We ran GGA-PBEsol on the band of the bend of OH bonded to Si (mixed with the Si-O stretch of OH bonded to Si; motion of the slab's own bonds; the lower in wavenumber of 2 such; 4 modes per cell) at the reacting site before the step O-MoOCl3* + H2O → O-MoOCl2(OH)* + HCl (earlier: MoOCl4 binds at O-H and loses Cl as HCl) on hydroxylated (101) face of α-cristobalite SiO₂ with 4.9 OH nm⁻² present as single silanols (simulation cell of 1.6 nm²) (remark: such values missed their lab check in r2SCAN+rVV10) and found that its harmonic wavenumber (intensity-weighted mean) is 876 cm-1.
When a Hf adatom on Fe(100) is calculated with RPBE (remark: the same calculation in r2SCAN+rVV10 missed its lab check on metal adatoms), the adsorption energy from the free atom (negative if bound) is -5.475 eV.
When the reaction AlCl3(THF)2* + 3 H* (on O) → Al vacancy holding 3 H + AlCl3(THF)2(g) at a top Al atom (originally bonded to 3 O) on bare (0001) surface of α-Al₂O₃ (cell area 1.37 nm²) is calculated with RPBE//r2SCAN+rVV10 (remark: not checked against measurements; a state may be metastable; crowded by its periodic images), the desorption energy of the etch product is 0.44 eV.
When the Va_C–Ge_Si center in 4H-silicon carbide (most favourable atomic arrangement for each defect charge) is calculated with DD-r2SCAN (remark: not checked against measurements), the lowest principal value of the elastic dipole (positive if it expands the crystal) (charge 0) is -9.5 eV, the middle principal value of the elastic dipole (positive if it expands the crystal) (charge 0) is -5.6 eV and the highest principal value of the elastic dipole (positive if it expands the crystal) (charge 0) is 17.5 eV.
When La-substituted polar orthorhombic ZrO₂ with La on 6.25% of cation sites and 1.56% of the O sites vacant to compensate it (ε = 0% (biaxial), (111) film, Zr₃₀La₂O₆₃ SQS supercell, uniform P reversal along the tetragonal-mediated path) is calculated with HSE06 on r2SCAN+rVV10 geometries (remark: not checked against measurements), the switching barrier is 45.3 meV per formula unit.
We ran r2SCAN+rVV10 on perovskite SrZrO3 with 1 Bi for Sr and 1 Li for Sr in 8 formula units (lowest arrangement found, stress-free, space group Pm, pseudocubic axes a ≤ b ≤ c) (remark: this method missed its lab check; another form of the cell is lower in this method; the cell is polar, so this may be a frozen ferroelectric's response) and found that its soft-mode frequency along a is 222 cm-1, its soft-mode frequency along b is 213 cm-1, its soft-mode frequency along c is 56 cm-1, its soft-mode share of the ionic permittivity along a is 0.41, its soft-mode share of the ionic permittivity along b is 0.19 and its soft-mode share of the ionic permittivity along c is 0.30.
When the point defect Zrᵢ in m-zirconium dioxide (overall spin moment 0 μB when the defect charge is 0, 1 μB when it is -1, metastable arrangement when it is 0) is calculated with DD-r2SCAN (remark: a lower electronic state was found; from an extrapolated curve; such values missed their lab check), the relaxation energy (charge -1, from the geometry of charge 0) is 1.24 eV.
When V_Si with 3 H atoms added, near the interface of HfO₂ on Si(001) (3.1 Å deep in Si, interface 1, top HfO₂/Si(001) interface) is calculated with HISS (remark: one site in one model; not checked against measurements), the binding energy (positive if bound) relative to 3 free H atoms (charge -1 before and after) is 9.18 eV and the binding energy (positive if bound) relative to 3 free H atoms (Fermi level at the CBM of Si) is 9.11 eV.
When the reaction SiH₃Cl* → SiH₃* + Cl* on Co/Si-terminated CoSi(100) precovered with 8.5 Cl per nm² (A = 1.17 nm²) is calculated with harmonic transition-state theory on RPBE//rev-vdW-DF2 (remark: the surface itself rearranges; the layer rearranges into a higher form than its reference, and a lower one may exist; the saddle has no imaginary mode on a rigid slab), the log10 of the backward rate constant in s⁻¹ (300 °C, per site at unit coverages) is -5.3.
We ran ωB97X-D3(BJ) on the initial complex formed between Hf(NH₂)F₃ and NH₃ in the gas phase before protolytic cleavage to Hf(NH₂)₂F₂ and HF (S = 0) and found that its Hf-F distance (bond that the reaction breaks) is 1.94 Å, its Hf-F Mayer bond order (bond that the reaction breaks) is 0.92, its H-N distance (bond that the reaction breaks) is 1.02 Å, its H-N Mayer bond order (bond that the reaction breaks) is 0.97, its Hf-N distance (bond that the reaction forms) is 2.42 Å and its Hf-N Mayer bond order (bond that the reaction forms) is 0.32.
When the point defect Iᵢ in cubic nickel [Fm3̄m] (FM, other low-energy site, I-for-Ni kick-out, I bonded to 12 Ni, Ni sublattice locally displaced, 0.36 Å from the nearest undistorted Ni site) is calculated with r2SCAN on rescaled RPBE geometries (remark: not checked against measurements; the lowest interstitial has a host atom off its site, which may take a high barrier to reach; the small cell strains the interstitial, raising its energy; this functional tends to overestimate metals' moments), the relative energy (above RPBE's most stable site, which has I next to 12 Ni, host Ni displaced off the lattice sites; without zero-point energy) is 0.18 eV.
We ran r2SCAN+rVV10 on a H adatom on Ir(100) and found that its distance to the nearest Ir atom (at the easiest hop's saddle) is 1.62 Å, its height above the clean surface's outermost atom (at the easiest hop's saddle) is 1.47 Å, its Bader charge (at the easiest hop's saddle) is -0.08 e and its magnitude of its Hirshfeld spin moment (at the easiest hop's saddle) is 0.00 μB.
We ran r2SCAN+rVV10 on interstitial Mn in alpha-As2Te3 [C2/m] and found that its Bader charge of the Mn atom (defect charge +2) is 0.96 e and its Bader charge of the Mn atom (defect charge 0) is 0.88 e.
When the INT3 species formed when aqueous HF₂⁻ cleaves the Sc-O bond of the Sc₂O₃ cluster model ScF₂(H₂O)-OSc(OH)₂(H₂O) (3 further explicit waters, etchant at 1 mol/L, a path on which the metal first binds the new group; at this point: with the bond whole and a new group other than water on the metal) is calculated with B3LYP-D4/C-PCM, the Sc-O distance (bond to the leaving group) is 2.374 Å.
When the ligand transfer F* + Al(CH3)2(OCH3) → OCH3* + AlF(CH3)2, which hands OCH3 to a top Zn atom (originally bonded to 4 F and 1 O) on fluorine-passivated wurtzite ZnO(101̄0) with 11.9 fluorine atoms per nm² (cell area 1.34 nm²) is calculated with RPBE//r2SCAN+rVV10 (remark: r2SCAN+rVV10 missed its lab check on barriers; a higher saddle may lie on the way; a lower path may exist; the surface is metastable, as it has a lower form), the activation barrier (from the adsorbed state) is 2.36 eV and the transition-state energy (relative to the separated reactants) is 1.54 eV.
When an ordered monolayer of the carboxylic acid C19H38O2 (R-COOH → RCOO* + H*, R = octadecyl, H* on a surface anion) on bare β-Ga₂O₃(010) is calculated with optB88-vdW on rev-vdW-DF2 geometries (remark: not checked against measurements; the uncoated surface has a lower, rebuilt form; a small difference, which magnifies errors), the reaction energy per added molecule (on going from 1.46 to 2.91 per nm², negative if favourable) is -4.2 eV and the reaction energy per added molecule (on going from 2.91 to 4.37 per nm², negative if favourable) is -4.3 eV.